DFT results

Calculations on a coherent, periodic (111) multilayer of perovskite-phase BaTiO3 and BaSnO3 (1 and 1 cation planes in turn, stress-free, space group Fm-3m, pseudocubic axes a ≤ b ≤ c) with DFT (PBEsol) (remark: the same calculation in PBEsol on the r2SCAN+rVV10 structure missed its lab check) yield an optical dielectric constant along the a axis of 5.35, an ion-clamped dielectric constant along b of 5.35 and a cc component of the high-frequency dielectric tensor ε∞ of 5.35.